α-cristobalite SiO2(101) with 4.9 single silanols per nm², O atom (in C8H14HfNO; bonded to C and Hf; accepting an H bond from O) of the adsorbed product of the step O-Hf(C5H5)(NMe2)2* + MeOH → O-Hf(C5H5)(NMe2)(OMe)* + HNMe2 (earlier: HfCp(NMe2)3 binds at O-H and loses NMe2 as HNMe2), coverage 0.61 per nm²
functional: r2SCAN ΔSCF on r2SCAN+rVV10 geometries
remark: its lab check passed, but had no case like this; the product may have lower forms
O 1s XPS binding energy referred to the vacuum level of the surface before adsorption and calibrated to a single measured peak: 537.28 eV
O 1s core-level shift with respect to the substrate line: -0.69 eV
O 1s CLS in the initial-state approximation, relative to the substrate peak: -0.08 eV
final-state relaxation term in BE(O 1s) − BE(substrate O 1s): -0.61 eV

clean (-111)-oriented monoclinic HfO2 surface, O atom (bonded to Mo) of intact adsorbed MoO2Cl2, coverage 0.76 per nm²
functional: PBEsol ΔSCF on r2SCAN+rVV10 geometries
remark: its lab check passed, but had no case like this
O 1s XPS binding energy referred to the vacuum level of the surface before adsorption and calibrated to a single measured peak: 536.22 eV
O 1s core-level shift with respect to the substrate line: 0.57 eV

bare α-Al2O3(0001), surface O atom (bonded to 3 Al, and to W of the adsorbate; level with the adsorbate-free surface's top heavy atom; one of 2 alike) beside reacted WF6 (split into F4W (on Al and O) and 2 × F (on Al)), coverage 0.73 per nm²
functional: r2SCAN ΔSCF on r2SCAN+rVV10 geometries
remark: its lab check passed, but had no case like this; other products may be lower
O 1s XPS binding energy referred to the vacuum level of the surface before adsorption and calibrated to a single measured peak: 536.53 eV
O 1s core-level shift with respect to the substrate line: 1.19 eV
O 1s CLS in the initial-state approximation, relative to the substrate peak: 1.49 eV
final-state relaxation term in BE(O 1s) − BE(substrate O 1s): -0.30 eV

p(2×2)-O/Ir(111) (0.25 ML, fcc hollow), O atom (bonded to 3 Ir of the surface) of adsorbed atomic O, coverage 0.98 per nm²
functional: r2SCAN ΔSCF on r2SCAN+rVV10 geometries
O 1s XPS peak position on a Fermi-referenced binding-energy scale calibrated with one measured line: 530.07 eV

Si(100)-(2×1):H,OH with one of each on every dimer and all OH along the same edge of the row, O atom (bonded to C and Al; accepting an H bond from O) of intact adsorbed AlMe2(OiPr), coverage 0.85 per nm²
functional: HSE06 ΔSCF on r2SCAN+rVV10 geometries
remark: its lab check passed, but had no case like this
O 1s XPS binding energy referred to the vacuum level of the surface before adsorption and calibrated to a single measured peak: 535.30 eV

bare amorphous InGaZnO4, surface O atom (bonded to Ga, and to Ta of the adsorbate; 0.2 Å below the adsorbate-free surface's top heavy atom) beside intact adsorbed TaCl5, coverage 0.86 per nm²
functional: r2SCAN ΔSCF on r2SCAN+rVV10 geometries
remark: its lab check passed, but had no case like this; one small patch, and a learned potential made the glass; partly dissociated, with a bond stretched by over 18%; a bond of the surface opens
O 1s XPS binding energy referred to the vacuum level of the surface before adsorption and calibrated to a single measured peak: 536.94 eV
O 1s core-level shift with respect to the substrate line: 0.90 eV
O 1s CLS in the initial-state approximation, relative to the substrate peak: 0.80 eV
final-state relaxation term in BE(O 1s) − BE(substrate O 1s): 0.10 eV